DFT results

perovskite LaLuO3, (111) film at +2% biaxial strain, space group P21/c, pseudocubic axes a ≤ b ≤ c by GGA-PBEsol (remark: the same calculation in r2SCAN+rVV10 missed its lab check; r2SCAN+rVV10 missed a lab check of how strain shifts anatase's soft mode) → ω_soft (E ∥ a) 127 cm⁻¹, soft TO mode frequency for E ∥ b 127 cm⁻¹, soft-mode wavenumber along c 84 cm⁻¹, Δε_soft/ε_ion along a 0.19, soft-mode dielectric strength normalised to the sum over all polar phonons (E ∥ b) 0.19, c-axis soft-mode contribution normalized to the c-axis ionic dielectric constant 0.39